DFT results

TASK on r2SCAN geometries gives Se-doped 3C-SiC (F-43m) with 3.12% of the C sites substituted (1.5×10²¹ cm⁻³) (neutral dopants arranged periodically, fixed undoped r2SCAN cell, without spin-orbit interaction) (remark: not checked against measurements) an unfolded-band spectral weight at kF of 59 %, a relative Se weight in the band's Fermi-surface states of 4.0 % and a site-projected band weight at the Fermi surface (replaced atom, before doping) of 0.9 %.